Computed values

1. Co$_{8}$Se$_{3}$S$_{13}$ (space group Pm, monoclinic): DFT-r2SCAN largest atomic moment 1.13 μB, magnetisation 0.26 T, size of the spin polarisation at Fermi level 100 %, lead of parallel spins over the best other order 38 meV per magnetic atom
2. Ta$_{14}$W$_{6}$AsS$_{39}$ (space group Pm, monoclinic): r2SCAN+rVV10 largest atomic moment 0.32 μB, magnetisation 0.00 T, size of the spin polarisation at Fermi level 0.00 %, lead of parallel spins over the best other order -8 meV per magnetic atom
3. Ag$_{3}$CrF$_{6}$ (space group R$\bar{3}$c, rhombohedral): DFT-r2SCAN (remark: the magnetic order is undecided) largest atomic moment 2.40 μB, magnetisation 0.24 T, lead of parallel spins over the best other order 0.0 meV per magnetic atom
4. KLa2Ti6Bi10 (space group Fmmm): r2SCAN+rVV10 (remark: the magnetic order is undecided) largest atomic moment 0.07 μB, magnetisation 0.01 T, size of the spin polarisation at Fermi level 6 %, lead of parallel spins over the best other order 2 meV per magnetic atom